crystal & system & method & remark & imaginary wavenumber with the rest of the glass held still [cm-1] & distance from the attacked Si to the leaving C [Å] & distance from the attacked Si to the molecule's F [Å] & distance from the molecule's F to the transferred H [Å] & distance from the leaving C to the transferred H [Å] \\
\hline
hydrogenated amorphous silicon carbonitride (SiCN:H) with 39% H (modelled as Si36N22C28H54) & reaction Si-CH3 + HF → Si-F + CH4 of one molecule with one Si-CH3 bond, at one 1.86 Å bond picked for a low transition state, with the attacked Si bonded to 2 N and 2 C, and the leaving C to 3 H and 1 Si at angles of 110°, 111° and 112° to the bond, at the transition state & r2SCAN+rVV10 & the glass is a bond-switching model & 529 & 2.14 & 2.12 & 1.31 & 1.25 \\